Within CCSD(T)//ωB97X-D3(BJ), the gas-phase dissociative ionization e⁻ + OPh → Ph⁺ + O + 2 e⁻ (parent molecule: phenoxyl radical) (remark: not checked against measurements) is found to have a thermochemical threshold E_th(0 K) of 13.57 eV.

the reaction CF3NF2(g) + e⁻ → CF3⁺(g) + NF2⁻(g) + e⁻ (parent molecule: pentafluoromethylamine) was studied in CCSD(T)//ωB97X-D3(BJ) (remark: not checked against measurements), where its thermochemical threshold E_th(0 K) equals 10.69 eV.

Within ωB97M-V//ωB97X-D3(BJ), the gas-phase ion-pair formation e⁻ + OMCTS → C7H21O4Si4⁺ (SMILES C[Si]1O[Si](C)(C)O[Si](C)(C)O[Si](C)(C)O1) + CH3⁻ + e⁻ (parent molecule: octamethylcyclotetrasiloxane) (remark: not checked against measurements) is found to have a thermochemical threshold E_th(0 K) of 9.55 eV.

the gas-phase ion-pair formation e⁻ + tBuNHNH2 → (CH3)2CNHNH2⁺ + CH3⁻ + e⁻ (parent molecule: tert-butylhydrazine) was studied in B2GP-PLYP-D3(BJ)//ωB97X-D3(BJ) (remark: not checked against measurements), where its thermochemical threshold E_th(0 K) equals 8.45 eV.